Simulation summary

formula & case & theory & remark & E_diss at 0 K [eV] \\
\hline
gas-phase dissociation EtNH2⁺ → NH2CH2CH2 + H⁺ & parent molecule: ethylamine & ωB97M-V//ωB97X-D3(BJ) & not checked against measurements & 9.03 \\
gas-phase dissociation Mo(cod)(CO)4⁺ → Mo(cod)(CO)3⁺ + CO & cod: 1,5-cyclooctadiene & ωB97M-V//ωB97X-D3(BJ) & not checked against measurements; far from the other functionals & 1.32 \\
formation of the F⁺ fragment ion from gaseous InF₂⁺ by neutral loss of InF & - & ωB97M-V//ωB97X-D3(BJ) & not checked against measurements & 10.99 \\
gas-phase dissociation GeMe2Cl⁻ → GeMe2⁻ + Cl & - & ωB97M-V//ωB97X-D3(BJ) & not checked against measurements & 4.69 \\
gas-phase decomposition of the TiF(OH)₃⁻ anion to OH⁻ and neutral TiF(OH)₂ & - & ωB97M-V//ωB97X-D3(BJ) & not checked against measurements & 3.41 \\
gas-phase dissociation Mo(dmae)⁺ → Mo + dmae⁺ (rearranged) & dmae: 2-dimethylaminoethoxo & ωB97M-V//ωB97X-D3(BJ) & not checked against measurements & 2.85 \\
SnCl₃(OSiH₃)⁻(g) → SnCl₂(OSiH₃)⁻(g) + Cl(g) & - & ωB97M-V//ωB97X-D3(BJ) & not checked against measurements & 1.94 \\
the gas-phase dissociation InO(OH)⁻ → In(OH)⁻ + O & - & ωB97M-V//ωB97X-D3(BJ) & not checked against measurements & 3.81 \\